Computed values

Crystal, Space group, Case, Method, Remark, Result, experiment
B1 SiC, -, -, r2SCAN, -, calculated band gap 0.00 eV, SiC (phase not stated): band gap = 3.0 eV (298 K)
ordered NaZnAs0.5P0.5, "P-4m2, no. 115", -, HSE06, -, calculated direct band gap 1.011 eV, -
C6H3Cl2NO2, P21/m, at 6 GPa, GW (G0W0 from r2SCAN), -, calculated direct band gap 4.370 eV, -
ordered Mg0.2Zn0.8S0.2Se0.8, "R3m, no. 160", -, MACE-MPA-0 (machine-learned potential), -, ΔH_f -0.83 eV per atom, -
cubic perovskite SrSnO3, -, +3% biaxial strain in the (111) plane, GLLB-SC, -, electron band mass 0.23 m₀, -
Hg3Sn2S2Te3, "R3m, no. 160", -, PET-OMat-S (machine-learned potential), -, ΔH_f -0.11 eV per atom, -
LaCuF4, P4/mmm, -, PBEsol, -, lowest optical phonon frequency at Γ (imaginary shown as negative) -96.92 cm^-1, -
Cu2ZnSnSe2Te2, C2, -, r2SCAN, -, ΔH_f -0.37 eV per atom, -
CdI2-type SiS2, P-3m1, at 8 GPa, LDA, -, hole eff. mass (directional harmonic avg.) 0.438 m₀, -
Zr3NiGe2Si2, Pmm2, at 15 GPa, r2SCAN, -, atomic volume 15.6 Å³/atom, -
In3N2As, "I-4m2, no. 119", -, PET-OMAD-S (machine-learned potential), -, atomic volume 19.1 Å³/atom, -
Y4Rh2Co2BC, "I4/mmm, no. 139", -, PBEsol, -, net magnetization 0.09 μB/atom, -
LaSc3As4Se4, "Pm, no. 6", +2.25% biaxial strain in the (010) plane, r2SCAN, -, atomic volume 22.1 Å³/atom, -
CdSiAsN, "I2_12_12_1, no. 24", -, PBEsol, -, ΔH_f -0.21 eV per atom, -
Li3MgRu4Zn4, "Cm, no. 8", -, vdW-DF3-opt1, -, ΔH_f 0.04 eV per atom, -
TiMnPtTl, "F-43m, no. 216", -, r2SCAN, doubtful, atomic volume 17.0 Å³/atom, -
Y6Ga2N, Fm-3m, -, HSE06, -, "VRH Poisson's ratio 0.217; speed of sound (longitudinal, polycrystalline) 4.864 km/s; S-wave velocity of the polycrystalline material 2.923 km/s; Debye temperature Θ_D from the average sound velocity 333.6 K", -
Zr2Mo3Ni, R-3m, -, HSE06, -, calculated band gap 0.00 eV, -
MnPd3Ni4, "I4/mmm, no. 139", -, r2SCAN, -, stiffness matrix element C13 150.8 GPa; stiffness matrix element C33 235.9 GPa; stiffness matrix element C44 113.3 GPa; maximum spin magnetic moment on a single atom 3.924 Bohr magnetons; orbital magnetic moment μ_L of the most magnetic species 0.009 Bohr magnetons; VRH Poisson's ratio 0.307, -
Hf2W2C3, "C2/m, no. 12", on the lattice of Hf2Ta2C3, PBEsol, -, D(E) averaged from about 0.2 eV below to about 0.2 eV above E_F 0.396 states/eV per atom, -
ordered CaZnGe0.5Sn0.5, "P-6m2, no. 187", -, PET-OMat-S (machine-learned potential), -, Hill shear modulus 35.41 GPa; E_VRH 84.11 GPa; stiffness matrix element C11 121.2 GPa; stiffness matrix element C12 30.34 GPa; stiffness matrix element C13 22.64 GPa; stiffness matrix element C33 49.50 GPa, -
C2I4O2Pt2, "C2/c, no. 15", "+1.6% biaxial strain in the (010) plane, other dimensions held", r2SCAN+D3(BJ), -, calculated band gap 1.85 eV, -
Na2VS2F, "C2/m, no. 12", +3.38% shear strain between [010] and [100], HSE06, doubtful, calculated band gap 1.63 eV, -
AgCdSbS4, "I-4, no. 82", -, LDA, doubtful: it relaxed to a cell whose proportions differ from the given one's by over 8%; without LO-TO splitting, highest phonon wavenumber at q = 0 (without LO–TO splitting) 346 cm^-1, -
ordered In0.75Ga0.25P0.5As0.5, "Amm2, no. 38", -, r2SCAN, -, ΔH_f -0.38 eV per atom, -
HfSnPt2S8, "C2/c, no. 15", -, LAK, -, hole eff. mass (directional harmonic avg.) 1.020 m₀, -
YAlCl6, C2, +2% biaxial strain in the (001) plane, PET-OMat-S+D3(BJ) (machine-learned potential), -, ΔE vs. the undeformed cell 3.947 meV/atom; average of the two in-plane principal stresses (tension taken as positive) 1.183 GPa, -
ordered LaCuAl0.5In0.5Ga2, "Pmm2, no. 25", -0.75% biaxial strain in the (100) plane, HSE06, -, calculated band gap 0.00 eV, -
Bi3SbSeTe5, "R3m, no. 160", -, r2SCAN+D4, doubtful: it includes the strain energy of another functional's geometry, ΔH_f -0.25 eV per atom, -
CB4Cl6O, "R3m, no. 160", at 1 GPa, r2SCAN+D3(BJ)-ATM, -, calculated direct band gap 4.493 eV, -
Li2MgCl2Br2, "Cmmm, no. 65", -, PBEsol, -, "Hill shear modulus 13.73 GPa; E_VRH 34.90 GPa; VRH Poisson's ratio 0.271; speed of sound (longitudinal, polycrystalline) 3.781 km/s; S-wave velocity of the polycrystalline material 2.119 km/s", -
Ga7P3AsSb3, "Imm2, no. 44", -, PET-OMAD-S (machine-learned potential), -, atomic volume 19.6 Å³/atom, -